Compound & Symmetry & System & Method & Result \\
\hline
SrAg2Si2 & I4/mmm & in the SrAg2Zn2 lattice & r2SCAN & mean distance to the nearest neighbour 2.698 Å; mean distance from the Si site to its 5 nearest neighbours 2.615 Å \\
GeC & P42/mnm & on the lattice of SiC & r2SCAN & mean distance to the nearest neighbour 1.851 Å; mean distance from the Ge site to its 4 nearest neighbours 1.883 Å \\
Al4PAs3 & Pmm2 & on the lattice of Ga4PAs3 & r2SCAN & mean distance to the nearest neighbour 2.411 Å; mean distance from the Al site to its 4 nearest neighbours 2.430 Å \\
LaSc2In & P4/mmm & in the LaY2In lattice & PBEsol & mean distance to the nearest neighbour 3.270 Å; mean distance from the Sc site to its 13 nearest neighbours 3.490 Å \\
ScGaCO & P63mc & in the ScAlCO lattice & r2SCAN & mean distance to the nearest neighbour 1.992 Å; mean distance from the Ga site to its 4 nearest neighbours 1.994 Å \\
Fr2NaScBr2Cl4 & I4/mmm & on the lattice of Fr2AgScBr2Cl4 & r2SCAN & mean distance to the nearest neighbour 2.811 Å; mean distance from the Na site to its 6 nearest neighbours 2.824 Å \\
Ti2PtNiSi2 & Pmn21 & in the Ti2PtPdSi2 lattice & r2SCAN & mean distance to the nearest neighbour 2.485 Å; mean distance from the Ni site to its 12 nearest neighbours 2.730 Å \\
ZrCuPdAl & F-43m & on the lattice of ZrIrPdAl & r2SCAN & mean distance to the nearest neighbour 2.760 Å; mean distance from the Cu site to its 8 nearest neighbours 2.760 Å \\
LiScNiSi & F-43m & +2.4% biaxial strain in the (001) plane, other dimensions held & HSE06 & mean distance to the nearest neighbour 2.612 Å; shortest distance from Si to its first shell of neighbours 2.612 Å; longest distance from Si to its first shell of neighbours 2.612 Å \\
HfO2 & P42/nmc & +5.4% shear strain between [001] and [110] & HSE06 & mean distance to the nearest neighbour 2.055 Å; shortest distance from O to its first shell of neighbours 2.055 Å; longest distance from O to its first shell of neighbours 2.068 Å \\
ZnAl2B6 & P6/mmm & in the MgAl2B6 lattice & r2SCAN & mean distance to the nearest neighbour 1.947 Å; mean distance from the Zn site to its 12 nearest neighbours 2.408 Å \\
LuAuGe & P63mc & [1-100] axis strained by +2%, remaining dimensions unchanged & PBEsol & mean distance to the nearest neighbour 2.726 Å; shortest distance from Lu to its first shell of neighbours 2.912 Å; longest distance from Lu to its first shell of neighbours 3.512 Å \\
Hf2MoCu & Fm-3m & in the Hf2MoPd lattice & r2SCAN & mean distance to the nearest neighbour 2.847 Å; mean distance from the Cu site to its 8 nearest neighbours 2.847 Å \\
Sr3GeN3 & R-3 & in the Ca3GeN3 lattice & r2SCAN & mean distance to the nearest neighbour 2.111 Å; mean distance from the Sr site to its 4 nearest neighbours 2.506 Å \\
InS & R-3m & [11-20]–[0001] shear strain: +1.5% & HSE06+D3 & mean distance to the nearest neighbour 2.516 Å; shortest distance from S to its first shell of neighbours 2.516 Å; longest distance from S to its first shell of neighbours 2.517 Å \\
LaS2 & C2/m & in the LaSe2 lattice & r2SCAN & mean distance to the nearest neighbour 2.676 Å; mean distance from the S site to its first shell of neighbours 2.914 Å \\